crystal; system; functional; remark; Hf 4f7/2 BE (vs. E_vac of the adsorbate-free surface, one-point calibration to experiment) [eV]
clean a-HfO2 slab; "surface Hf atom (bonded to 5 O, and to O of the adsorbate; 1.9 Å below the adsorbate-free surface's top heavy atom) beside reacted MeOH (split into CH3O (on Hf) and H (on O)), at a coverage of 0.84/nm²"; r²SCAN ΔSCF on r²SCAN+rVV10 geometries; "its lab check passed, but had no case like this; one small patch, and a learned potential made the glass; its calibration, in a metal, may not carry over; other products may be lower; less sure for a transition metal in a compound"; 21.36